BeCrNdB3 [Cmmm] / r2SCAN (remark: 4f levels left out) / calculated band gap 0.00 eV
Ti2Mg2XeF14 [P-1] / HSE06 / calculated band gap 4.90 eV
In2Cs2TeS3 [Cm] / HSE06 / calculated band gap 3.04 eV
AlGaCuF7 [P-1] / HSE06 / calculated band gap 3.59 eV
Hg3S2O7 [C2] / rev-vdW-DF2 / calculated band gap 2.06 eV
BaZnBe2B2O6F2 [P-3] / HSE06 / calculated band gap 7.15 eV
HgLi4P2 [Cc] / G0W0 with spin-orbit coupling / calculated band gap 1.68 eV
Ag4CdSi2Te7 [C2] / HSE06 / calculated band gap 1.17 eV
Rb2WOF6 [Cm] / r2SCAN+U+rVV10 / calculated band gap 5.40 eV
CuCl2 [Pnma] / HSE06 / calculated band gap 2.51 eV
ordered Rb0.75Li0.25Br [C2/m] / HSE06 / calculated band gap 4.88 eV
Ta2BaO6 [Fm-3m] / r2SCAN / calculated band gap 2.53 eV; vs lab value: Ta2BaO6 (orthorhombic): band gap 4.1 eV
InSbS [C2/m] / r2SCAN+rVV10 / calculated band gap 1.12 eV
Ba3TeO6 [I41/a] / HSE06 / calculated band gap 5.21 eV
FeNaS2 [C2/c] / HSE06 / calculated band gap 2.55 eV
Pb7Sb2F20 [C2/m] / HSE06 / calculated band gap 5.79 eV